formula & space group & case & method & remark & result \\
\hline
C5 Ca3 Hf5 O3 & P4/mmm, #123 & - & GGA-PBEsol & - & magnetization M 0.00 Bohr magnetons per atom \\
Mn1 W1 Zr1 & Imma, #74 & (110) surface & r²SCAN & - & γ_surf 2.65 J m⁻² \\
Bi1 Te2 & P-3m1, #164 & (20-21) surface & r2SCAN+rVV10 & perhaps lowered by a distortion & γ_surf 0.27 J m⁻² \\
N6 Pb2 Sc7 & P-6m2, #187 & - & r2SCAN+rVV10 & - & magnetization M 0.00 Bohr magnetons per atom \\
CsGaSe2-mC16 & C2/c & - & an optimally tuned hybrid (PBE-based) & - & tuned percentage of short-range HF exchange 34.2 %; quadratic spread of the Wannier function used to tune the functional 2.68 Å² \\
Nb1 Tc4 Ti3 & I4/mmm, #139 & (104) surface & r²SCAN & - & work function 3.95 eV \\
Hf2 O8 V1 Y1 & I-42m, #121 & - & HSE06 & - & calculated minimum direct band gap 4.02 eV \\
As10 S30 Sc31 & P-1, #2 & - & r2SCAN+rVV10 & - & area-averaged γ of the equilibrium crystal shape (ECS) 0.56 J m⁻²; percentage area of the main crystallographic form in the equilibrium habit 52 %; Wulff shape flatness 2.61; elongation of the equilibrium crystal shape 1.07; Wulff shape sphericity Ψ 0.74; ΔEf (5 nm particle) -1.867 eV atom⁻¹ \\